First-principles data

| Crystal | Symmetry | System | Theory | Remark | γ_surf [J/m2] |
|---|---|---|---|---|---|
| cubic ordered W0.5Mo0.5 | Fd-3m, #227 | (111)-oriented surface, 3.6 Å thick layer | EAM (force field) | - | 3.22 |
| tetragonal Y2Rh2Au | P4/mbm, #127 | (100)-oriented surface, 10.7 Å thick layer | MACE-MPA-0 (machine-learned potential) | - | 1.35 |
| YScSb | P4/nmm | (100) surface, 4.3 Å film | MS-PBEl | doubtful: it includes the strain energy of another functional's geometry | 1.15 |
| trigonal RbPbTlBr6 | P312, #149 | (11-20)-oriented surface, 11.3 Å thick layer | r2SCAN meta-GGA | - | 0.11 |
| hexagonal Mg3Y3Pd2Au | P-62m, #189 | (10-10)-oriented surface, 6.4 Å thick layer | r2SCAN meta-GGA | - | 1.23 |
| orthorhombic Hf2NiC | Cmcm, #63 | (110)-oriented surface, 16.4 Å thick layer | mBEEF | doubtful: it includes the strain energy of another functional's geometry | 2.54 |
| wolframite-type gallium orthoniobate | - | (001)-oriented surface, 4.9 Å thick layer | r2SCAN meta-GGA | - | 1.24 |
| CoPdNi3 | R3m | (11-20) surface, 5.1 Å film | r2SCAN meta-GGA | - | 2.07 |
| tetragonal vanadium(III) oxyfluoride | P41212, #92 | (001)-oriented surface, 12.1 Å thick layer | HSE06 hybrid DFT | - | 1.46 |
| tetragonal Zr5Fe4Rh | P4/mmm, #123 | (101)-oriented surface, 6.2 Å thick layer | HSE06 hybrid DFT | doubtful: it includes the strain energy of another functional's geometry | 1.85 |
| α-divanadium pentoxide | - | (100)-oriented surface, 8.8 Å thick layer | PET-OMat-S (machine-learned potential) | - | 0.59 |
| YAu2Ga2 | I4/mmm | (100) surface, 6.0 Å film | HSE06 hybrid DFT | doubtful: it includes the strain energy of another functional's geometry | 1.21 |
| TeSe5 | C2 | (100) surface, 5.3 Å film | r2SCAN meta-GGA | doubtful: it includes the strain energy of another functional's geometry | 0.21 |
| rhombohedral V3N2 | R-3c, #167 | (0001)-oriented surface, 7.1 Å thick layer | DFT-LDA | doubtful: it includes the strain energy of another functional's geometry | 3.17 |
| tetragonal AuGaSe2 | P42/m, #84 | (101)-oriented surface, 13.2 Å thick layer | r2SCAN+SOC | doubtful: it includes the strain energy of another functional's geometry | 0.26 |
| trigonal NbMoN | P3m1, #156 | (11-20)-oriented surface, 7.7 Å thick layer | r2SCAN meta-GGA | - | 2.35 |
| Mg2Au2Ag3 | C2/m | (100) surface, 4.4 Å film | DFT (PBEsol) | - | 1.20 |
| YNbN2O | Pmc21 | (010) surface, 12.3 Å film | HSE06 hybrid DFT | - | 0.84 |
| rhombohedral Ta4Mo3 | R3m, #160 | (11-20)-oriented surface, 9.1 Å thick layer | HSE06 hybrid DFT | doubtful: it includes the strain energy of another functional's geometry | 2.86 |
| monoclinic CdHg2Zn2Te5 | C2, #5 | (100)-oriented surface, 15.0 Å thick layer | r2SCAN meta-GGA | - | 0.42 |
| orthorhombic Mg2MnGaN4 | Pmn21, #31 | (110)-oriented surface, 8.5 Å thick layer | HSE06 hybrid DFT | - | 1.29 |
| tetragonal MgYSc | P4/nmm, #129 | (100)-oriented surface, 6.7 Å thick layer | optB88-vdW | doubtful: it includes the strain energy of another functional's geometry | 1.20 |
| Sr3Ca5 | R-3m | (11-20) surface, 8.0 Å film | HSE06 hybrid DFT | doubtful: it includes the strain energy of another functional's geometry | 0.45 |
| BaGaAl | P4/nmm | (100) surface, 6.7 Å film | MACE-MPA-0 (machine-learned potential) | - | 0.51 |